Calculated properties

With r2SCAN+rVV10, we obtain for tetragonal (P42/nmc) ZrO2 with Si on 6.25% of the cation sites (clamped to the polar phase's (111) plane at +3% biaxial strain, in its own lowest orientation, one quasi-random Zr30Si2O64 cell) (remark: the tetragonal cell is distorted, and is tetragonal only on average) a mean net Bader charge of Si of 3.31 e, a mean net Bader charge of Zr of 2.69 e and a mean net Bader charge of O of -1.37 e.
Calculations on HfO₂ in the tetragonal P42/nmc phase with 6.25% silicon substitution on the cation sublattice (clamped to the polar phase's (111) plane at +3% biaxial strain, in its own lowest orientation, one quasi-random Hf30Si2O64 cell) with r2SCAN+rVV10 (remark: the tetragonal cell is distorted, and is tetragonal only on average) yield a mean net Bader charge of Si of 3.31 e, a mean net Bader charge of Hf of 2.74 e and a mean net Bader charge of O of -1.39 e.
Calculations on Si-doped m-Hf₀.₅Zr₀.₅O₂ (P21/c), 6.25 cat% Si (clamped to the polar phase's (001) plane at +3% biaxial strain, in its own lowest orientation, one quasi-random Hf15Zr15Si2O64 cell) with r2SCAN+rVV10 yield a mean net Bader charge of Si of 3.29 e, a mean net Bader charge of Hf of 2.72 e, a mean net Bader charge of Zr of 2.68 e and a mean net Bader charge of O of -1.37 e.